First-principles data

We ran MACE-MPA-0 (machine-learned potential) on the (100) surface of CoPtCu2 (I-4m2) (5.5 Å film) and found that its specific surface energy is 1.6 J/m^2.